Within r2SCAN ΔSCF on r2SCAN+rVV10 geometries, a C atom (bonded to 3 H and N; one of 3 alike) of intact adsorbed NMe3 on bare (010) surface of NiSi (space group Pnma, b < a and b < c) (adsorbed at a surface density of 0.89 × 10¹⁴ per cm²) (remark: its lab check passed, but had no case like this; the thin slab distorts; the surface is metastable, as it has a lower form) is found to have a core-level C 1s binding energy (from the Fermi level, calibrated to one measured line) of 286.30 eV.
The F(O)-F(O) associate in wurtzite BeO [#186] (defect charge of -2) was studied in r²SCAN (remark: such values missed their lab check), where its initial-state O 1s binding-energy shift from the perfect crystal (one atom 3.5 Å from the defect's centre, the higher in value of 2 sorts there) equals -1.14 eV.
Within RPBE, O2 on clean Re(0001) (coverage 0.95 per nm², reacted: split into 2 × O (on Re), 1 O-O bond opened) (remark: the same calculation in r2SCAN+rVV10 missed its lab check; other products may be lower) is found to have a reactive adsorption energy from the gas (negative if exothermic) of -6.42 eV.
Within r²SCAN, CaO [#225] (fully relaxed (110)[1-10] shear deformation) is found to have a strain normal to the plane (at 1.4% shear strain) of 0.0 %, a strain normal to the plane (at 3.5% shear strain) of 0.2 %, a strain normal to the plane (at 7% shear strain) of 0.6 % and a strain normal to the plane (at 10.5% shear strain) of 1.4 %.
An O atom (in C3H7O2V; bonded to C and V; accepting an H bond from O) of the adsorbed product of the step O-VO(OiPr)2* + H → O-VO(OiPr)* + iPrOH (earlier: VO(OiPr)3 binds at O-H and loses OiPr as iPrOH) on α-cristobalite SiO2(101) with 4.9 single silanols per nm² (coverage 0.61 per nm²) was studied in HSE06 ΔSCF on r2SCAN+rVV10 geometries (remark: its lab check passed, but had no case like this; the product may have lower forms), where its core-level O 1s binding energy (from the vacuum level of the adsorbate-free surface, calibrated to one measured line) equals 536.44 eV and its core-level O 1s binding-energy shift (relative to the substrate's own line) equals -1.51 eV.
a near-interface Si dangling-bond defect backed by one Si and two O in SiO2 on Si(001) (model 2) (0.9 Å into the amorphous SiO2 from interface 1, total charge 0, reaction: Si-H + NH3 → Si-NH2 + H2) was studied in r²SCAN (remark: one path at one site in one model; not checked against measurements), where its energy of the initial state relative to the neutral passivated site alone and NH3 in the gas equals -0.20 eV, its energy of the transition state relative to the neutral passivated site alone and NH3 in the gas equals 1.03 eV and its energy of the final state relative to the neutral passivated site alone and NH3 in the gas equals 0.26 eV.
Within ωB97X-D3(BJ), the gas-phase protonolysis TS for TaI5 + CH3SH → Ta(CH3S)I4 + HI (singlet pathway) is found to have a H-I distance (forming bond) of 1.70 Å and a H-I Mayer bond order (forming bond) of 0.74.
The ligand transfer F* + In(CH3)3 → CH3* + InF(CH3)2, which hands CH3 to a top Hf atom (originally bonded to 6 F) on HfF4(100) surface (1.52 nm² slab cell) was studied in r2SCAN+rVV10 (remark: this method missed its lab check on barriers; a more strongly bound state lies off this path), where its overall barrier (largest rise from any state to a later one, desorption included) equals 2.15 eV.